- Li$_{8}$Zn intermetallic (space group I4/mmm, No. 139): PET-OMat-S (machine-learned potential) lowest optical phonon at the zone centre (negative if imaginary) 126.8 cm⁻¹
- HfTiPd2Ge4 (space group P4mm): MACE-MPA-0 (machine-learned potential) lowest optical phonon at the zone centre (negative if imaginary) 70.25 cm⁻¹
- In$_{2}$AlP$_{2}$As (space group I4/mmm, No. 139): r²SCAN lowest optical phonon at the zone centre (negative if imaginary) 47.11 cm⁻¹
- Ta4Al23 (space group P63/mmc): PBEsol lowest optical phonon at the zone centre (negative if imaginary) 53.04 cm⁻¹